Simulation summary

| formula | space group | functional | mixing enthalpy with respect to P21/m PbSnBeSe3 and P21/m CdSnBeSe3 [meV/atom] |
|---|---|---|---|
| monoclinic CdPbSn2Be2Se6 | Pm | DFT-PBEsol | 7.224 |